First-principles data

Crystal, Symmetry, Theory, Formation energy per atom [eV/atom]
Zr2MoPd, P4/mmm, MACE-MPA-0 (machine-learned potential), -0.4